Simulation summary

According to r2SCAN with HSE06's shift, amorphous Ge12Te49Se39 (remark: a learned potential made the glass; this method failed a lab check: Tauc gap, between like materials) has a theoretical Tauc band gap of 0.748 eV.
At the r2SCAN+rVV10 level, amorphous Ta59Y22La19 oxide (remark: a learned potential made the glass) shows a mass density of 7.18 g/cm3.
According to r2SCAN+rVV10, Sn0.64In0.36O1.82 glass (remark: a learned potential made the glass) has an optical relative permittivity ε_opt of 4.31 and an ε_static of 15.2.
According to DFT-r2SCAN, glassy B36Ni64 (remark: a learned potential made the glass; this method failed its lab check) has a total thermal conductivity at 600 K of 11.4 W m⁻¹ K⁻¹.